Calculated properties

| compound | space group | method | net spin moment [μB per atom] |
|---|---|---|---|
| CrB-type CaSi | - | r²SCAN | 0.00 |
| CrH₇KTi | No. 67 | PBE | 0.00 |
| K2Hf2O5 | Pnna | r²SCAN | 0.00 |
| HfIrSn | No. 189 | r²SCAN | 0.00 |
| SeTa₂ | No. 129 | vdW-DF-cx | 0.00 |
| HO₂Rh | No. 160 | r²SCAN | 0.00 |
| CdMg₂MoO₆ | No. 146 | r²SCAN | 0.00 |
| Rb2HgF6 | I4/mmm | r²SCAN | 0.00 |
| Au₂CdLa₂ | No. 127 | r²SCAN | 0.00 |
| Gd₂Pd₃RhSn₂ | No. 115 | PBE | 0.00 |
| IOSbY | No. 160 | r²SCAN | 0.00 |
| NaSbTe₂ | No. 166 | r²SCANh | 0.00 |